First-principles data

A sheet of GeP (-0.5% biaxial strain in its plane) was studied in PBEsol, where its electron effective mass m* equals 0.26 m0.
Within PBE, Cs₂Sn₂Cl₃Br₃ [P-4m2] is found to have an electron effective mass m* of 0.17 m0.